First-principles data

We ran HISS on a near-interface carbon interstitial in SiO2/4H-SiC(11-20) (0.9 Å into the 4H-SiC from interface 1, bonded to 1 C + 2 Si at charge +2, bonded to 1 C + 3 Si at charge -2) (remark: one site in one model; shallow levels aren't counted; a lower state of another sort isn't counted; the defect moves or rebonds away from this site) and found that its lowest-formation-energy charge state with the Fermi level at the valence band edge of 4H-SiC is 2 e and its stable charge state at the CBM of 4H-SiC is 0.00 e.